Relaxed structures from a DFT study of interstitial H near the interface of Al2O3 on Al0.25Ga0.75N(0001)

They can include metastable forms and reference structures, such as a clean host or a free molecule. Learned potentials proposed many of the starting structures, and made any amorphous part.

A periodic cell (Al142Ga112H9N150O158, charge -1), relaxed in HSE06:
571
Lattice="11.037 11.47 0 -11.92 11.47 0 -0.3357 -0.4538 23.5157" pbc="T T T"
N -8.433 12.36 0.02
N 3.046 12.362 0.015
N -6.334 14.635 0.007
N 5.128 14.655 0.044
N 2.526 3.995 0.096
N -0.55 4.786 0.086
N -3.643 5.496 0.069
N 0.804 10.083 0.072
N 2.082 15.473 0.124
N -0.975 16.265 0.128
N -4.087 16.966 0.073
N 0.357 21.563 0.069
N 0.356 1.684 0.211
N 4.706 6.29 0.179
N 1.737 7.077 0.25
N -4.556 8.593 0.193
N 6.913 8.591 0.191
N 3.953 9.353 0.222
N -0.086 13.148 0.212
N -3.195 13.864 0.156
N 8.273 13.868 0.153
N 4.263 17.764 0.21
N -1.429 7.841 0.336
N -7.534 9.332 0.26
N -2.361 10.918 0.335
N 9.11 10.922 0.334
N -5.382 11.629 0.322
N 6.091 11.641 0.32
N 1.288 18.555 0.29
N -1.885 19.314 0.334
Al -6.747 12.926 0.726
Al 4.728 12.932 0.731
Ga 1.738 13.65 0.73
Ga -4.574 15.186 0.689
Ga 6.902 15.19 0.691
Ga -7.596 15.926 0.739
Ga -1.008 3.006 0.751
Ga 1.204 5.25 0.772
Ga -1.909 5.997 0.808
Ga -4.943 6.765 0.785
Al 3.488 7.593 0.814
Ga -8.916 10.632 0.767
Ga 2.568 10.625 0.761
Ga -0.517 11.329 0.82
Ga -9.738 13.666 0.75
Ga -1.445 14.472 0.761
Ga 3.873 15.938 0.773
Ga 0.774 16.728 0.814
Ga -2.362 17.47 0.818
Ga -5.407 18.229 0.804
Ga -0.967 22.815 0.816
Ga 0.377 8.331 0.884
Ga -2.804 9.087 0.909
Ga 8.656 9.092 0.907
Al -5.813 9.835 0.869
Al 5.661 9.841 0.861
Al -3.635 12.185 0.888
Al 7.837 12.191 0.887
Al 3.04 19.048 0.854
Ga -0.093 19.827 0.861
N -0.985 2.956 2.704
N 1.151 5.272 2.686
N -4.968 6.8 2.74
N 3.417 7.656 2.661
N 5.665 9.907 2.746
N -8.933 10.674 2.727
N 2.543 10.69 2.72
N -6.747 12.848 2.67
N 4.723 12.87 2.676
N 1.706 13.648 2.705
N -9.765 13.665 2.717
N -1.403 14.436 2.712
N -4.512 15.189 2.687
N 6.945 15.197 2.691
N -7.56 15.907 2.661
N 3.864 15.965 2.732
N 2.948 19.035 2.741
N -1.891 6.014 2.762
N 6.478 6.787 2.754
N 0.43 8.266 2.82
N -2.747 9.082 2.824
N 8.711 9.088 2.822
N -5.819 9.885 2.754
N -0.526 11.359 2.761
N 10.943 11.375 2.758
N -3.677 12.147 2.766
N 7.793 12.154 2.764
N 0.788 16.777 2.765
N -2.323 17.483 2.771
N -0.058 19.78 2.801
Ga -7.616 9.373 3.35
Ga 3.867 9.388 3.333
Al -5.42 11.649 3.34
Al 6.057 11.656 3.34
Al -8.486 12.419 3.337
Al 2.994 12.408 3.339
Ga -6.277 14.653 3.306
Ga 5.189 14.667 3.322
Ga 2.099 15.45 3.349
Ga 0.374 1.713 3.353
Ga 2.566 4.083 3.368
Ga -0.554 4.739 3.364
Ga -3.658 5.505 3.359
Ga 4.626 6.26 3.386
Al 1.795 6.935 3.421
Ga -1.382 7.795 3.385
Ga -4.522 8.576 3.408
Ga 6.928 8.562 3.405
Ga 0.817 10.083 3.401
Ga -2.313 10.882 3.397
Ga 9.156 10.889 3.393
Ga -0.077 13.159 3.357
Ga -3.186 13.943 3.356
Ga 8.284 13.944 3.355
Ga -0.983 16.217 3.383
Ga -4.121 16.979 3.359
Ga 4.302 17.758 3.355
Al 1.231 18.519 3.379
Ga -1.865 19.276 3.385
Ga 0.361 21.592 3.401
H 2.981 5.803 4.032
N -5.402 11.65 5.243
N 6.076 11.651 5.244
N 0.303 1.716 5.317
N -2.701 2.477 5.317
N 2.53 3.937 5.343
N -0.556 4.707 5.337
N -3.673 5.545 5.316
N -6.688 6.315 5.314
N 1.622 7.072 5.341
N -1.458 7.841 5.341
N -7.642 9.385 5.302
N 3.835 9.389 5.297
N -10.657 10.127 5.348
N 9.169 10.84 5.348
N -8.516 12.359 5.259
N 2.959 12.371 5.259
N -0.132 13.196 5.317
N -3.14 13.947 5.318
N -6.281 14.688 5.275
N 5.199 14.686 5.283
N 2.099 15.448 5.302
N -0.993 16.177 5.344
N -4.103 17.014 5.319
N 1.22 18.506 5.279
N -1.887 19.309 5.339
N 4.834 6.332 5.369
N -4.497 8.563 5.361
N 6.992 8.57 5.362
N 0.818 10.137 5.351
N -2.31 10.841 5.352
Al -0.975 2.961 5.943
Ga -4.066 3.735 5.916
Ga 4.307 4.521 5.887
Ga 1.229 5.258 5.949
Ga -1.872 6.027 5.918
Al -4.951 6.807 5.911
Al 6.547 6.814 5.925
Ga -8.052 7.583 5.916
Ga 3.423 7.573 5.918
Al -2.75 9.086 5.931
Al 8.732 9.09 5.93
Ga -5.851 9.871 5.913
Ga 5.625 9.865 5.91
Al -8.929 10.631 5.924
Al 2.548 10.629 5.922
Ga -3.638 12.152 5.923
Ga 7.84 12.151 5.923
Ga -6.75 12.906 5.896
Ga 4.731 12.899 5.9
Ga 1.652 13.663 5.946
Al -1.42 14.43 5.946
Ga -4.514 15.207 5.914
Ga 3.875 15.977 5.891
Ga -2.316 17.496 5.921
Ga -0.098 19.799 5.937
Ga -0.095 -0.079 5.96
Ga 2.089 2.177 5.954
Ga 0.328 8.343 5.954
Ga -0.533 11.393 5.961
Ga 0.778 16.724 5.95
N 4.27 4.497 7.84
N -4.948 6.809 7.801
N 6.548 6.814 7.818
N -2.731 9.102 7.831
N 8.755 9.103 7.83
N -8.913 10.606 7.828
N 2.565 10.611 7.829
N 3.828 15.968 7.834
N -0.059 -0.051 7.922
N 2.054 2.219 7.939
N -0.981 2.906 7.86
N -4.043 3.702 7.872
N 1.247 5.227 7.939
N -1.863 6.014 7.865
N -8.047 7.623 7.871
N 3.432 7.628 7.883
N 0.336 8.329 7.91
N -5.896 9.879 7.863
N 5.585 9.879 7.864
N -0.502 11.425 7.924
N -3.637 12.178 7.886
N 7.842 12.178 7.886
N -6.762 12.917 7.853
N 4.717 12.918 7.854
N 1.615 13.701 7.926
N -1.422 14.379 7.86
N -4.483 15.173 7.872
N 0.81 16.698 7.929
N -2.298 17.484 7.866
N -0.093 19.787 7.888
Ga -6.721 6.3 8.414
Ga 4.761 6.302 8.407
Ga -4.52 8.621 8.437
Ga 6.963 8.624 8.441
Ga -6.296 14.709 8.437
Ga 5.185 14.707 8.437
Al 0.328 1.689 8.544
Al -2.73 2.452 8.456
Al 2.571 3.969 8.474
Ga -0.571 4.721 8.502
Ga -3.637 5.525 8.465
Ga 1.675 7.058 8.5
Ga -1.426 7.796 8.509
Al -7.623 9.38 8.468
Al 3.856 9.381 8.469
Ga -10.67 10.097 8.534
Ga 0.807 10.101 8.54
Ga -2.285 10.889 8.498
Ga 9.194 10.889 8.498
Ga -5.421 11.666 8.498
Ga 6.058 11.663 8.499
Ga -8.524 12.391 8.511
Ga 2.953 12.393 8.508
Al -0.113 13.163 8.542
Al -3.173 13.922 8.457
Al 2.131 15.442 8.479
Ga -1.012 16.19 8.504
Ga -4.075 16.994 8.47
Ga 1.237 18.525 8.506
Ga -1.863 19.266 8.503
N -2.703 2.473 10.342
N -6.709 6.28 10.335
N 4.772 6.28 10.335
N -3.143 13.943 10.343
N 2.653 3.98 10.392
N -3.669 5.539 10.417
N -4.541 8.701 10.374
N 6.941 8.704 10.377
N -7.624 9.415 10.367
N 3.855 9.419 10.369
N -2.263 10.886 10.449
N 9.216 10.886 10.448
N -6.315 14.741 10.378
N 5.162 14.743 10.376
N 2.211 15.453 10.392
N -4.106 17.007 10.421
N 0.302 1.682 10.499
N -0.605 4.7 10.478
N 1.694 7.031 10.484
N -1.421 7.761 10.459
N -10.627 10.045 10.503
N 0.852 10.049 10.509
N -5.458 11.678 10.464
N 6.02 11.68 10.464
N -8.55 12.361 10.484
N 2.926 12.365 10.481
N -0.138 13.156 10.496
N -1.043 16.171 10.477
N 1.253 18.5 10.482
N -1.857 19.232 10.454
Ga -4.074 3.718 10.914
Ga 1.235 5.202 10.884
Ga -4.516 15.187 10.917
Ga 0.793 16.672 10.89
Al -1.021 2.935 11.04
Al 4.383 4.563 10.982
Ga -4.974 6.869 10.958
Ga 6.505 6.869 10.955
Ga -7.982 7.599 10.969
Ga 3.497 7.598 10.964
Ga -2.732 9.11 11
Ga 8.748 9.11 10.999
Al -5.885 9.911 10.986
Al 5.594 9.911 10.987
Ga -6.796 12.985 11.026
Ga 4.682 12.986 11.024
Al -1.463 14.405 11.041
Al 3.942 16.034 10.985
Ga 2.086 2.232 11.061
Ga 0.34 8.257 11.141
Al -8.925 10.602 11.11
Al 2.555 10.604 11.111
Ga -3.638 12.161 11.053
Ga 7.841 12.162 11.052
Ga 1.643 13.702 11.064
Ga -0.101 19.727 11.143
Ga -1.941 6.011 11.171
Ga -11.978 11.288 11.181
Ga -0.5 11.289 11.183
Ga -2.381 17.482 11.171
H -3.6 12.193 12.593
H 7.879 12.193 12.592
O 1.154 4.989 12.717
O 6.607 7.348 12.722
O -4.873 7.351 12.723
O -6.146 9.91 12.728
O 5.337 9.908 12.729
O 6.893 14.837 12.748
O 0.713 16.46 12.721
O -7.596 7.482 12.772
O 3.884 7.482 12.77
O -2.406 8.963 12.824
O -7.179 13.488 12.849
O 4.297 13.494 12.846
O -4.585 14.837 12.751
O -7.186 16.228 12.753
O 4.296 16.232 12.752
O -2.844 20.429 12.822
O -1.073 2.975 12.867
O -8.887 10.784 12.908
O 2.595 10.79 12.91
O -1.515 14.448 12.869
O 1.88 2.426 12.989
O -2.475 6.113 13.007
O 0.237 7.875 13.049
O -0.24 10.73 12.992
O 1.437 13.899 12.989
O -2.912 17.583 13.009
O -0.202 19.344 13.048
O -0.68 22.194 12.989
Al -3.314 7.648 13.557
Al -6.228 14.851 13.628
Al 5.25 14.853 13.626
Al -3.756 19.117 13.555
Al -2.722 2.848 13.745
Al 0.514 3.559 13.662
Al -6.15 8.296 13.692
Al 5.33 8.292 13.691
Al -3.164 14.32 13.749
Al 0.071 15.031 13.665
Al 3.997 6.042 13.792
Al 0.836 6.37 13.781
Al -7.313 10.736 13.835
Al 4.169 10.731 13.833
Al 3.557 17.512 13.796
Al 0.396 17.841 13.785
Al -0.898 9.195 13.943
Al -1.339 20.663 13.944
Al -8.592 13.628 13.984
Al 2.886 13.631 13.983
Al -10.337 11.15 14.188
Al 1.142 11.155 14.19
O -0.366 5.356 14.595
O 2.413 6.17 14.643
O -3.224 12.749 14.623
O 8.252 12.748 14.62
O -0.807 16.828 14.599
O 1.972 17.639 14.646
Al -2.146 5.705 14.795
O -4.506 8.562 14.753
O 6.973 8.56 14.752
O -6.369 11.868 14.819
O 5.106 11.87 14.815
O 3.712 14.997 14.846
Al -2.587 17.176 14.797
O -6.369 6.781 14.912
O 5.11 6.779 14.91
O -7.228 9.306 14.866
O 4.252 9.304 14.867
O -7.763 14.989 14.851
O -2.456 3.954 15.046
O -1.885 7.601 14.989
O -8.812 12.151 14.992
O 2.662 12.159 14.996
O -2.323 19.072 14.99
O 0.445 0.797 15.062
O 0.752 9.65 15.124
O -1.993 10.195 15.115
O 9.484 10.194 15.113
O 0.004 12.271 15.065
O -5.221 14.379 15.085
O 6.253 14.379 15.083
O -2.893 15.426 15.05
O 0.309 21.116 15.125
Al -1.747 11.917 15.259
Al 9.73 11.916 15.255
O 0.842 3.349 15.395
Al -4.868 12.552 15.436
Al 6.608 12.552 15.432
O 0.402 14.823 15.399
O -3.956 5.85 15.534
O -4.395 17.32 15.536
Al -3.461 9.539 15.838
Al 8.016 9.539 15.836
Al -4.963 7.239 16.006
Al 6.514 7.238 16.006
Al -3.975 4.136 16.181
Al -4.416 15.607 16.185
Al -0.117 4.738 16.323
Al -0.558 16.212 16.328
Al 2.361 6.345 16.414
O -4.198 11.007 16.405
O 7.277 11.006 16.4
Al -7.399 12.22 16.358
Al 4.077 12.222 16.354
Al 1.92 17.816 16.418
Al 0.552 1.927 16.555
Al -7.445 9.026 16.555
Al 4.032 9.026 16.557
Al 0.111 13.402 16.557
Al -7.561 15.322 16.594
Al 3.915 15.327 16.589
O -8.96 8.098 16.726
O 2.516 8.098 16.726
O -1.168 1.286 16.773
O -1.73 5.686 16.812
Al 0.99 9.106 16.77
O -1.605 12.757 16.778
O -2.17 17.162 16.819
Al 0.549 20.575 16.773
O 0.745 6.136 16.862
Al -1.832 7.467 16.91
O 0.305 17.61 16.866
Al -2.273 18.942 16.911
O -3.489 8.171 16.978
O -5.759 12.799 17.036
O 5.716 12.798 17.033
O -3.93 19.643 16.977
O -8.097 13.728 17.143
O 3.381 13.733 17.137
O -6.165 7.944 17.223
O 5.312 7.943 17.221
O -5.984 15.879 17.238
O 5.492 15.882 17.233
O 3.274 5.112 17.283
O -0.672 8.774 17.299
O -7.52 10.655 17.298
O 3.954 10.659 17.295
O 2.831 16.581 17.287
O -1.112 20.246 17.302
O -0.204 3.41 17.548
O -0.644 14.882 17.552
O -2.986 3.701 17.665
O -3.423 15.172 17.666
Al -4.749 11.749 17.93
Al 6.728 11.748 17.925
Al -1.865 2.382 17.95
O -10.42 12.788 17.992
O 1.068 12.798 17.996
Al -2.304 13.854 17.953
O -9.915 9.799 18.362
O 1.562 9.804 18.358
Al -2.4 5.242 18.557
O -3.425 12.569 18.646
O 8.049 12.569 18.644
Al -2.838 16.715 18.56
Al -8.634 13.706 18.831
Al 2.821 13.708 18.814
O -1.755 7.105 18.852
Al -6.413 7.586 18.947
Al 5.066 7.584 18.947
O -2.193 18.587 18.861
Al -1.195 9.214 18.974
Al -1.641 20.677 18.979
O -5.574 10.702 19.089
O 5.903 10.701 19.083
Al -10.398 11.383 19.099
Al 1.082 11.386 19.1
Al -6.027 16.015 19.065
Al 5.443 16.019 19.055
O 2.109 3.587 19.204
Al 2.924 5.219 19.239
O -2.794 10.015 19.218
O 8.682 10.016 19.216
Al -7.395 10.567 19.216
Al 4.082 10.572 19.212
O -0.633 10.927 19.18
O 1.659 15.065 19.214
Al 2.483 16.691 19.247
O -1.076 22.39 19.189
Al 0.279 3.358 19.329
O 4.648 5.919 19.297
O -7.74 8.731 19.263
O 3.738 8.733 19.256
Al -0.168 14.84 19.339
O 4.203 17.393 19.3
O 1.68 6.562 19.351
O 1.24 18.033 19.359
O -0.925 2.059 19.476
O -0.84 4.836 19.492
Al 1.937 8.366 19.522
O -8.525 11.987 19.461
O 2.95 11.998 19.463
O -1.365 13.536 19.483
O -7.126 14.657 19.531
O 4.337 14.67 19.531
O -1.276 16.318 19.491
Al 1.499 19.837 19.532
O -3.956 5.124 19.571
Al -2.073 11.863 19.569
Al 9.402 11.86 19.567
O -4.385 16.59 19.575
Al -0.19 6.57 19.69
Al -4.368 9.604 19.733
Al 7.107 9.602 19.73
Al -0.629 18.044 19.698
O -4.991 8.017 19.815
O 6.493 8.013 19.806
O 0.112 8.423 19.95
O -0.326 19.896 19.961
O -10.337 11.12 21.019
O 1.139 11.123 21.019
O 0.541 3.526 21.203
O 3.043 5.032 21.156
O -7.502 10.528 21.191
O 3.978 10.538 21.174
O -5.195 13.47 21.204
O 6.254 13.466 21.224
O 0.099 15.005 21.221
O 2.599 16.509 21.177
O -9.434 8.586 21.35
O 2.045 8.592 21.334
O -2.629 11.993 21.294
O 8.834 11.994 21.29
O -0.678 6.281 21.447
O -8.52 13.663 21.407
O 2.953 13.674 21.425
Al -6.687 14.313 21.428
Al 4.772 14.328 21.424
O -6.128 16.146 21.405
O 5.342 16.152 21.421
O -2.566 3.759 21.46
Al -3.897 5.045 21.518
O -4.243 9.673 21.502
O 7.229 9.671 21.5
O -2.987 15.237 21.483
Al -4.335 16.514 21.524
O -1.116 17.754 21.461
O -3.464 6.843 21.611
O -6.662 7.559 21.605
O 4.816 7.559 21.582
O -1.455 9.193 21.628
Al 0.474 9.515 21.641
Al -8.745 11.842 21.559
Al 2.734 11.846 21.552
O -3.909 18.312 21.609
O -1.904 20.665 21.628
Al 0.029 20.989 21.636
Al 2.235 3.549 21.739
Al -0.903 4.455 21.695
Al -1.334 15.935 21.731
Al 4.464 5.809 21.837
Al -4.857 7.991 21.766
Al 6.616 7.988 21.766
Al -3.589 13.506 21.778
Al 7.871 13.505 21.775
Al 1.791 15.028 21.757
Al -7.814 8.923 21.911
Al 3.669 8.93 21.885
Al 4.019 17.284 21.86
Al -1.85 7.455 22.027
Al -2.73 10.39 22.033
Al 8.739 10.393 22.032
Al -2.301 18.928 22.024
H 0.025 1.211 22.708
H 1.355 6.657 22.749
H -0.429 12.668 22.709
H -5.685 11.153 22.814
H 5.783 11.171 22.812
H 0.922 18.125 22.787
